Simulation summary

When K2FeRuS6 (R3m) is calculated with GGA-PBEsol, the volume is 21.5 Å³/atom. When the NiAgCu2(11-20) surface (#166) (5.2 Å film) is calculated with r²SCAN (remark: doubtful), the surface energy is 1.49 J/m2. We ran r²SCAN on Zr3C2Si (P63/mmc) and found that its lattice constant a is 3.343 Å and its lattice constant c is 18.87 Å. We ran PBEsol+DMFT on a Pt dopant on a Fe site (PtFe) in ScFeCo2Sb2 (#31) (1 in 4) and found that its largest lasting moment of a d shell in the paramagnet is 2.574 μB and its largest instantaneous moment of a d shell is 2.776 μB. We ran r²SCAN on the Pb3SeTe2(001) surface (#71) (20.1 Å film) and found that its mean distance to the nearest neighbour is 3.103 Å, its distance between the film's outermost nuclei is 18.32 Å and its shortest distance between two atoms is 2.916 Å. We ran PET-OMat-S (machine-learned potential) on NiCu2Zn3 (P-3m1) and found that its formation energy is -0.14 eV/atom. We ran HSE12s on 3R graphite (carbon) and found that its theoretical gap between filled and empty levels is 0.025 eV. We ran mBEEF on CaAuCuGe2 (#119) and found that its density of states within about 0.2 eV of the Fermi level is 0.301 states/eV per atom. When Ca6AgGa5 (#65) is calculated with DFT-LDA, the theoretical band gap is 0.00 eV. We ran TPSS on a neutral Ac-site vacancy (VAc) in Na2AcYSe4 (#10) (32-atom cell) and found that its net spin moment of the cell is 2.999 μB and its largest spin moment on one atom is 0.272 μB. When the CsTl2NbTe4(001) surface (#121) (18.0 Å film) is calculated with r²SCAN, the electron affinity is 3.62 eV. When the Mn6Co5Ge(010) surface (#65) (18.1 Å film) is calculated with GGA-PBEsol, the mean distance to the nearest neighbour is 2.416 Å, the distance between the film's outermost nuclei is 16.25 Å and the shortest distance between two atoms is 2.308 Å.